{"compound": "Co4SnS8", "space_group": "F-43m", "system": "(100) surface, ending in 2 S over 2 Co", "method": "r²SCAN", "occupied surface-state energy referenced to the valence band top [eV]": 0.26, "isotropic part of the surface stress tensor (positive for tension) [N/m]": 0.9}